Task: estimate the TASK result for Cu on In's site near the interface of amorphous HfO2 on amorphous In2O3 (3.2 Å into the amorphous In2O3 from interface 1) (remark: one site in one model; a metastable level in HSE06; the glass itself may hold the carrier; includes a wider rearrangement of the stack).
Answer: transition level above valence band of amorphous In2O3 (0/-1) 1.39 eV